## orthorhombic LiHgI<sub>3</sub> [Cmc2<sub>1</sub>, No. 36]
r2SCAN+rVV10 results
V<sub>zz</sub>(Hg): -17.7 ×10²¹ V/m²
EFG asymmetry (Hg): 0.16

## tetragonal SrNiIrP<sub>2</sub> [I-4m2, No. 119]
DFT (r2SCAN) results
V<sub>zz</sub>(Ir): 2.09 ×10²¹ V/m²
EFG asymmetry (Ir): 0.00
modulus of the iridium nuclear quadrupole coupling e²Qq/h: 41.3 MHz
max. NQR freq. (Ir): 20.6 MHz

## Ta2Mn3Ni [R-3m]
r2SCAN with spin–orbit coupling results
orbital moment μ<sub>L</sub> of Ta for spins parallel to [0.06 −0.06 1]: -0.006 μ_B
orbital moment μ<sub>L</sub> of Mn for spins parallel to [0.06 −0.06 1]: -0.007 μ_B
orbital moment μ<sub>L</sub> of Ta for spins parallel to [1 −1 −0.03]: 0.001 μ_B
orbital moment μ<sub>L</sub> of Mn for spins parallel to [1 −1 −0.03]: 0.006 μ_B

## monoclinic RbAuI<sub>2</sub>Br<sub>2</sub> [P2<sub>1</sub>/c, No. 14]
r2SCAN+rVV10 results
modulus of the gold nuclear quadrupole coupling e²Qq/h: 112 MHz
max. NQR freq. (Au): 56.9 MHz

## orthorhombic Bi<sub>2</sub>CuIrO<sub>8</sub> [Cmmm, No. 65], Ir-193 Moessbauer spectrometry
DFT (r2SCAN) results
isomer shift (IS) at the Ir site relative to Ir metal: -0.16 mm/s
QS(Ir): -2.53 mm/s
V<sub>zz</sub>(Ir): -15.6 ×10²¹ V/m²
EFG asymmetry (Ir): 0.58

## monoclinic Ba<sub>6</sub>Te<sub>5</sub>Se [C2/m, No. 12]
HSE06 with spin–orbit coupling results
ratio of electrical conductivity to relaxation time along the highest-conductivity axis at 900 K without doping: 2.5e-05 ×10¹⁸ per Ω m s
undoped σ/τ along the second-best conducting axis at 900 K: 2.5e-05 ×10¹⁸ per Ω m s
smallest eigenvalue of the σ/τ tensor at zero doping and 900 K: 2.4e-05 ×10¹⁸ per Ω m s

## triclinic La<sub>3</sub>AuS<sub>6</sub> [P-1, No. 2]
r2SCAN+rVV10 results
V<sub>zz</sub>(Au): 19.6 ×10²¹ V/m²
EFG asymmetry (Au): 0.46
modulus of the gold nuclear quadrupole coupling e²Qq/h: 260 MHz
max. NQR freq. (Au): 134 MHz

## hexagonal AgAuAl<sub>2</sub>O<sub>4</sub> [P-6m2, No. 187]
HSE06 with spin–orbit coupling results
intrinsic S at 900 K: -9 uV/K

## tetragonal MgHfIr<sub>4</sub>Zn<sub>2</sub> [P4/mmm, No. 123], Ir-193 Moessbauer spectrometry
DFT (r2SCAN) results
QS(Ir): -0.25 mm/s
V<sub>zz</sub>(Ir): -1.57 ×10²¹ V/m²
EFG asymmetry (Ir): 0.27

## orthorhombic Ca<sub>2</sub>Ir<sub>5</sub>Si<sub>4</sub> [Fmmm, No. 69]
DFT (r2SCAN) results
A<sub>U</sub>: 0.46

## monoclinic Bi<sub>3</sub>InSn<sub>2</sub>Se<sub>8</sub> [C2/m, No. 12]
r2SCAN with spin–orbit coupling results
remark: The undoped crystal's own electrons and holes change the coefficient by 10 μV/K or more up to 10²⁰ per cm³ at 300 K, up to 10²⁰ at 600 K and up to 10²¹ at 900 K, and the second set's often at heavier doping and lower temperature too. Those values, of which some even have their sign reversed, hang on the gap, and on giving electrons and holes the same relaxation time. r2SCAN usually makes a gap too narrow. HSE06 gives these bands a gap of 0.08 eV
thermopower S (undoped, best-conducting direction, 600 K): -69 uV/K

## β-Cu2V2O7 [C2/c]
DFT (r2SCAN) results
one-dimensional rms displacement of Cu atoms at 298 K: 0.092 Å
one-dimensional rms displacement of V atoms at 298 K: 0.083 Å
one-dimensional rms displacement of O atoms at 298 K: 0.120 Å

## monoclinic HgSnCl<sub>4</sub> [C2/c, No. 15]
r2SCAN+rVV10 results
V<sub>zz</sub>(Hg): -50.7 ×10²¹ V/m²
EFG asymmetry (Hg): 0.11
modulus of the mercury nuclear quadrupole coupling e²Qq/h: 474 MHz
max. NQR freq. (Hg): 238 MHz

## orthorhombic mercury tetraborate [Pmn2<sub>1</sub>, No. 31]
DFT (r2SCAN) results
V<sub>zz</sub>(Hg): -7.60 ×10²¹ V/m²
EFG asymmetry (Hg): 0.42
modulus of the mercury nuclear quadrupole coupling e²Qq/h: 71.1 MHz
max. NQR freq. (Hg): 36.6 MHz

## tetragonal Ca<sub>3</sub>AuSn<sub>2</sub> [P4/mmm, No. 123]
DFT (r2SCAN) results
V<sub>zz</sub>(Au): 11.4 ×10²¹ V/m²
EFG asymmetry (Au): 0.00
modulus of the gold nuclear quadrupole coupling e²Qq/h: 150 MHz
max. NQR freq. (Au): 75.1 MHz

## V5Mn4Fe [P4/mmm]
DFT (r2SCAN) results
remark: may be wrong, to judge by measurements
stiffness constant D in the magnon dispersion E = Dq²: 13100 meV Å²
exchange constant A: 66 pJ/m

## monoclinic Bi<sub>3</sub>MnO<sub>7</sub> [Pm, No. 6]
DFT (r2SCAN) results
Néel temperature T<sub>N</sub>: 43 K
T<sub>ord</sub> (mean field): 67 K
θ<sub>CW</sub>: -4.7 K
bandwidth of the spin-wave dispersion: 17 meV

## tetragonal La<sub>2</sub>Cu<sub>2</sub>O<sub>2</sub>TeSe [P4mm, No. 99]
GW (G0W0@r2SCAN) results
calculated minimum direct energy gap: 2.49 eV
calculated E<sub>g</sub> (with SOC): 2.36 eV
calculated lowest direct energy gap with spin–orbit effects: 2.36 eV

## ScIn<sub>3</sub>/CdZnTe<sub>2</sub> (110) Schottky junction
r2SCAN with HSE06 band edges results
remark: this method failed its lab check
n-type SBH: 0.50 eV

## Ca3Pd2Au [Cmmm], 197Au Mössbauer spectrum
DFT (r2SCAN) results
QS(Au): 0.07 mm/s

## orthorhombic Ba<sub>2</sub>Nb<sub>2</sub>O<sub>7</sub> [Cmc2<sub>1</sub>, No. 36], lanthanum incorporated on the barium sublattice, lattice site 4a (0 0.2 0.43), growth environment most favourable for its incorporation
r2SCAN with HSE06 band edges results
remark: further charges may be stable
ΔE<sub>f</sub>(q = +1) with the Fermi energy at the VBM: -3.65 eV

## NiRh2Pd [P4/mmm]
r2SCAN with spin–orbit coupling results
local orbital moment on Rh for spin quantisation along the c axis: 0.082 μ_B
local orbital moment on Pd for spin quantisation along the c axis: 0.040 μ_B
local orbital moment on Rh for spin quantisation along the a axis: 0.089 μ_B
local orbital moment on Pd for spin quantisation along the a axis: 0.036 μ_B

## SrCu<sub>2</sub>O<sub>2</sub> (100) on top of trigonal silica (10-10)
r2SCAN+rVV10 with HSE06 band edges results
valence band offset (SrCu<sub>2</sub>O<sub>2</sub> relative to SiO<sub>2</sub>): 3.30 eV
conduction band offset (SrCu<sub>2</sub>O<sub>2</sub> relative to SiO<sub>2</sub>): -1.47 eV

## monoclinic AgGeSbO<sub>5</sub> [C2/c, No. 15], antimony antisite on the germanium site
r2SCAN with HSE06 band edges results
remark: further charges may be stable
transition level (+1/−1) below E<sub>c</sub>: 0.08 eV